Simulation summary

Compound, Case, Functional, Remark, Result
dissociation of adsorbed MoOCl4 into adsorbed MoOCl3 and Cl on O-precovered Mo(321) (10.8 O atoms per nm²), in-plane cell area 1.11 nm², RPBE//rev-vdW-DF2, "the layer rearranges into a higher form than its reference, and a lower one may exist; it may split as it lands; the barrier may be too high, as the path starts above the reactants' lowest state", transition-state energy relative to the adsorbed reactant 0.63 eV
"reaction CH2CHCH2(a) → CH2CHCH(a) + H(a) on PtSi(011), Si termination, b < a < c axis convention", -, r²SCAN+rVV10//rev-vdW-DF2, the same calculation in rev-vdW-DF2 missed its lab check, transition-state energy relative to the adsorbed reactant 1.17 eV
surface reaction N2H4(ads) → NH2NH(ads) + H(ads) on Ru(0001) precovered with 1.9 ethylcyclopentadienyl groups per nm², in-plane cell area 1.59 nm², r²SCAN+rVV10//rev-vdW-DF2, the same calculation in rev-vdW-DF2 missed its lab check on clean surfaces' barriers, transition-state energy relative to the adsorbed reactant 0.84 eV; reverse barrier referenced to the products adsorbed separately 1.85 eV
*CH3CH2O → *CH3CHO + *H over Rh(111), -, RPBE//rev-vdW-DF2, -, transition-state energy relative to the adsorbed reactant 0.70 eV
the reaction CH3C(CH3)NH* → CH3C(CH3)N* + H* on Si-terminated hexagonal MoSi2(10-11), -, RPBE//rev-vdW-DF2, -, "transition-state energy relative to the adsorbed reactant 0.97 eV; transition-state level on the energy profile, with the gas-phase reactant as zero 0.28 eV"
*SiHI → *SiI + *H over Cu(111), -, optB88-vdW//rev-vdW-DF2, the same calculation in rev-vdW-DF2 missed its lab check, transition-state energy relative to the adsorbed reactant 0.46 eV
dissociation of cyclo[CH(SiI)CHCHCHCH]* into cyclo[CH(Si)CHCHCHCH]* and I* on the Si-terminated IrSi(011) surface (axes b < a < c), -, optB88-vdW//rev-vdW-DF2, the same calculation in rev-vdW-DF2 missed its lab check, transition-state energy relative to the adsorbed reactant 0.38 eV
reaction Al(CH3CH(CH2)CH3)(acac)* → Al(CH3CH(CH2)CH3)* + acac* on Al-terminated θ-CuAl2(001), acac: acetylacetonate, optB88-vdW//rev-vdW-DF2, the same calculation in rev-vdW-DF2 missed its lab check; DFT didn't follow the whole path, transition-state energy relative to the adsorbed reactant 0.93 eV
the reaction Ni(dmap)* → Ni(CH3N(CH3)CH2C(CH3)O)* + H* on Ni/Si-terminated NiSi(010) (axes b < a < c), dmap: 1-dimethylamino-2-propoxide, r²SCAN+rVV10//rev-vdW-DF2, "the same calculation in rev-vdW-DF2 missed its lab check; the barrier may be too low, as DFT didn't follow the whole path", transition-state energy relative to the adsorbed reactant 1.60 eV
"AlCl* + * → Al* + Cl* on Ni(111), with * a surface site", -, optB88-vdW//rev-vdW-DF2, the same calculation in rev-vdW-DF2 missed its lab check, "transition-state energy relative to the adsorbed reactant 0.88 eV; transition-state level on the energy profile, with the gas-phase reactant as zero -2.03 eV"
decomposition of adsorbed SiHN(C(CH3)(NCH3))(CH3) to adsorbed Me-amd and SiH on Si-terminated MnP-type RhSi(011) (lattice parameters b < a < c), "Me-amd: N,N'-dimethylacetamidinate", rev-vdW-DF2, this method missed its lab check; the saddle has no imaginary mode on a rigid slab, transition-state energy relative to the adsorbed reactant 0.72 eV
splitting of chemisorbed PH3 into adsorbed PH2 and a hydrogen adatom on Al-terminated RuAl(100), -, RPBE//rev-vdW-DF2, further bonds break past the saddle, "transition-state energy relative to the adsorbed reactant 0.57 eV; transition-state level on the energy profile, with the gas-phase reactant as zero 0.43 eV"